Computed values

According to GGA-PBEsol, the band of the O-H stretch of OH bonded to Hf (one mode per cell) at the reacting site after the step Hf-O-H* + AlMe3 → Hf-O-AlMe2* + CH4 (earlier: HfCl4 binds at O-H and loses Cl as HCl, then H2O replaces the grafted group's Cl with OH, releasing HCl (three times)) on α-cristobalite SiO2(101) with 4.9 single silanols per nm² (1.6 nm² cell) (remark: such values missed their lab check in r2SCAN+rVV10; the product may have lower forms) has a harmonic vibrational wavenumber ν̃ of 3764 cm^-1.
According to rev-vdW-DF2, the band of the twist of NH2 bonded to Hf and Si (mixed with the wag of NH2 bonded to Hf and Si; the higher in wavenumber of 2 such; one mode per cell) at the reacting site before the step N-HfCl2(NH2)* + NH3 → N-HfCl(NH2)2* + HCl (earlier: HfCl4 binds at N-H and loses Cl as HCl, then NH3 replaces the grafted group's Cl with NH2, releasing HCl) on β-Si3N4(0001) with 6.0 NH2/nm² and 6.0 NH/nm² (cell area 1.5 nm²) (remark: such values missed their lab check in r2SCAN+rVV10) has a harmonic vibrational wavenumber ν̃ of 1078 cm^-1.
According to rev-vdW-DF2, the band of the umbrella of CH3 bonded to N (2 modes per cell) at the reacting site before the step SiMe3* → SiMe2* + Me* (earlier: SiMe3(NMe2) dissociates at its bond to NMe2) on bare ruthenium (0001) substrate (cell area 1.0 nm²) (remark: such values missed their lab check in r2SCAN+rVV10) has an intensity-weighted mean harmonic frequency of 1406 cm^-1.
At the RPBE at r²SCAN's lattice level, N on O's site next to Si on La's site in hexagonal La2O3 (P-3m1) (charge +2, at a 4-fold site of O, C1 symmetry, local vibrational mode: the 3rd highest of 5) (remark: its lab check passed, but had no case like this) shows an ω_harm of 774 cm^-1.